DFT results

| Crystal | Space group | System | Functional | Remark | Result |
|---|---|---|---|---|---|
| NbGe | P213 | (001) surface, 7.6 Å film | HSE06 | - | theoretical band gap Eg 0.00 eV |
| Al3Ta5 | Fmmm | - | MS0 | - | DOS near EF (about ±0.4 eV) 0.512 states/eV per atom |
| Ag2NaSbBr6 | R3 | neutral Na antisite on the Ag site (NaAg) (site 2 of 2), 30-atom host supercell | HSE06 | - | theoretical largest eigenvalue gap in the neighborhood of the Fermi level 3.375 eV; theoretical gap between the highest occupied and lowest unoccupied levels 3.375 eV |
| CsMnVCl6 | P312 | (11-20) surface, 12.6 Å film | r2SCAN | - | ⟨dNN⟩ 2.474 Å; z_max − z_min of the slab's atomic positions 12.26 Å; closest atom–atom distance 2.203 Å |
| Au8Zn2Sn | C2/m | (100) surface, 21.2 Å film | HSE06 | - | work function 4.82 eV |
| ZnSrOTe | Cmc21 | (100)-oriented surface, 10.6 Å thick film | PBEsol | - | CBM depth below vacuum 2.76 eV |
| Sn3GeS4Se4 | - | N-for-S substitution (NS) (site 3 of 4) in a sheet, 1/12 substitution | optPBE-vdW | - | theoretical largest eigenvalue gap in the neighborhood of the Fermi level 0.550 eV; theoretical gap between the highest occupied and lowest unoccupied levels 0.000 eV |
| CoAgRb2Cl6 | P-3m1 | (10-10)-oriented surface, 11.8 Å thick film | HSE06 | - | CBM depth below vacuum 3.33 eV |
| InB3N4 | P3m1 | (11-20)-oriented surface, 4.1 Å thick film | HSE12s | doubtful: this k-mesh is coarse for a metal | VBM depth below vacuum 5.63 eV |
| Sc3PTe | P-1 | neutral O interstitial, 30-atom cell, from the pure elements | r2SCAN+D3(BJ) | - | energy of formation -5.69 eV |
| PbSn3SSeTe2 | I4mm | - | PET-OMat-S (machine-learned potential) | doubtful: the cell and its end members may not have kept one structure | ΔE_mix vs. P4mm Pb4SSeTe2 and P4mm Sn4SSeTe2 2.595 meV per atom |
| Pd2Cr2C | R-3m | - | r2SCAN+rVV10 | doubtful: it includes the strain energy of another functional's geometry | enthalpy of formation 0.01 eV per atom |
| GeSi4C4Sn | I-4 | neutral vacant Si site (VSi), 40-atom cell, chemical potentials of the pure elements | SevenNet-0 (machine-learned potential) | - | energy of formation 1.44 eV |
| PbZrO3 | P21/c | (001) surface, 11.3 Å film | HSE06 | - | ⟨dNN⟩ 2.070 Å; z_max − z_min of the slab's atomic positions 9.898 Å; closest atom–atom distance 1.971 Å |
| Ir4Zr4SiGe3 | Pm | - | PBEsol | - | enthalpy of formation -1.00 eV per atom |
| Sn6Ru4Ca | I-42m | (001)-oriented surface, 9.8 Å thick film | LDA | doubtful: it includes the strain energy of another functional's geometry | specific surface energy 1.66 J/m² |